Computed values

Calculations on a single Si atom on suspended single-layer h-BN containing a double vacancy (at the transition state for passing through) with r2SCAN+rVV10 yield a harmonic wavenumber of the guest with the sheet held still (highest mode) of 537 cm-1, a harmonic wavenumber of the guest with the sheet held still (2nd highest mode) of 509 cm-1 and a harmonic wavenumber of the guest with the sheet held still (3rd highest mode) of 108 cm-1.
Calculations on one B atom on free-standing monolayer h-BN with a four-atom hole (one B and its three neighbours) (where it lands) with r2SCAN+rVV10 yield a harmonic wavenumber of the guest with the sheet held still (highest mode) of 935 cm-1, a harmonic wavenumber of the guest with the sheet held still (2nd highest mode) of 564 cm-1 and a harmonic wavenumber of the guest with the sheet held still (3rd highest mode) of 338 cm-1.